First-principles data

YAgOS [I-4m2], at 2 GPa
functional: DFT-PBE
lowest zone-center optical phonon frequency (negative if imaginary): -243.9 1/cm

Hf2WTiO8 [C2/m]
functional: PET-MAD-S 1.6 (machine-learned potential)
lowest zone-center optical phonon frequency (negative if imaginary): -235.6 1/cm

1T-niobium(IV) selenide
functional: r2SCAN+rVV10
lowest zone-center optical phonon frequency (negative if imaginary): 151.6 1/cm

CaMnFeP₂ [I4̄m2, No. 119]
functional: SevenNet-0 (machine-learned potential)
lowest zone-center optical phonon frequency (negative if imaginary): 158.3 1/cm

tellurium-I, uniaxial [11̄00] strain of +1.6%
functional: DFT-PBEsol
lowest zone-center optical phonon frequency (negative if imaginary): 79.42 1/cm

tausonite (strontium titanium oxide), with the lattice vectors of CaTiO₃
functional: DFT-PBE
lowest zone-center optical phonon frequency (negative if imaginary): 54.66 1/cm
direction-averaged optical dielectric constant: 6.251
static refractive index n(0) averaged over directions: 2.500
birefringence (ne − no): 0.000
lab value: unstrained SrTiO3 (cubic, Pm-3m): refractive index 2.41 (mean index); unstrained SrTiO3 (perovskite, Pm-3m): electronic permittivity 5.2; unstrained SrTiO3 (phase not stated): size of the birefringence 0.001 (single crystal, 99% 18O-substituted, ferroelectric, approximate low-temperature maximum, zero field, rotating analyzer)

ScCu2GaO4 [P-3m1], +1.5% biaxial strain in the (0001) plane
functional: MACE-MPA-0 (machine-learned potential)
lowest zone-center optical phonon frequency (negative if imaginary): 52.50 1/cm

V₂W₃C₂N₃ [Pm, No. 6]
functional: SevenNet-l3i5 (machine-learned potential)
lowest zone-center optical phonon frequency (negative if imaginary): 86.09 1/cm